{"compound": "Cs2CaCdP2", "space_group": "P-4m2", "method": "DFT-PBEsol", "elastic Debye temperature θD [K]": 201.1}
{"compound": "Zr2Sn", "space_group": "I4/mcm", "method": "DFT-r2SCAN", "mass per unit volume [g/cm^3]": 7.276, "average nearest-neighbour interatomic distance [angstrom]": 2.910, "cell length a [angstrom]": 6.939, "cell parameter along the c axis [angstrom]": 5.709, "average nearest-neighbor distance at the 10-coordinate Sn site [angstrom]": 2.974}